## ordered Sn0.5Si0.5O2 (P312), ordered P312 structure with 12% unlike-atom pairs
vdW-DF results
remark: doubtful: it includes the strain energy of another functional's geometry
total energy with respect to the P63-ordered phase: -4.192 meV atom⁻¹